Simulation summary

When a neutral Eu vacancy (site 1 of 2) in Eu2SiS4 [P21/m] (28-atom cell) is calculated with DFT (PBEsol), the mean outward NN displacement Δr around the defect is 0.076 Å and the maximum change in position of a host atom is 0.247 Å.
We ran DFT-LDA on the (0001) surface plane of Au2Ga2Sb [P63/mmc] (film 6.4 angstroms in thickness) and found that its theoretical energy gap is 0.00 eV.
We ran rVV10 on Pd2TeSeO6 [Cm] (remark: doubtful: the cell and its end members may not have kept one structure) and found that its E_mix (ref. PdSeO3 and PdTeO3, both C2/m) is 13.13 meV atom⁻¹.
When the (100) surface plane of CsCu2Cl2I [P21/m] (film 7.1 angstroms in thickness) is calculated with r2SCAN+SOC (remark: doubtful: it includes the strain energy of another functional's geometry), the surface energy per unit area is 0.15 J/m2.
We ran MS1 on Zn substituting for Mn in AlB2-type MnB2 [P6/mmm] (1 in 8) and found that its density of states within about 0.4 eV of the Fermi energy is 0.172 states/eV per atom, its spin polarization near EF is -3.03 %, its net spin magnetisation per cell is 4.431 μ_B and its largest local magnetic moment (spin contribution) is 3.290 μ_B.
When TiCrC [R3m] is calculated with MACE-MPA-0 (machine-learned potential), the elastic stiffness c44 is 42.41 GPa, the VRH Poisson's ratio is 0.348, the polycrystalline longitudinal sound velocity is 6.438 km s⁻¹, the transverse wave speed cT in a polycrystalline solid is 3.107 km s⁻¹ and the ΘD (elastic) is 468.1 K.
When an ultrathin sheet of Bi3InSb2Te9 is calculated with DFT-LDA (remark: doubtful), the valence band maximum below the vacuum level is 5.37 eV.
When Cu2SiS2Se [Imm2] is calculated with DFT (PBEsol), the lowest optical phonon frequency at Γ (imaginary shown as negative) is 66.64 cm^-1.